Calculated properties

Within PBEsol ΔSCF on HSE06 geometries, an O atom (bonded to 3 Hf at 1.95 to 2.78 Å; 2.6 Å from the defect's centre; 7.2 Å into the amorphous HfO2 from the interface) at an O vacancy (charge +2; 5.3 Å into the amorphous HfO2 from the interface) in a stack of HfO<sub>2</sub>/Si(001) interface (remark: atoms' shifts narrowly missed their lab check; one small model of the interface; includes a wider rearrangement of the stack; atoms move off their sites; the defect has rebonded away from its first site) is found to have a final-state relaxation contribution to the O 1s BE shift vs. the same atom with no defect of -0.02 eV.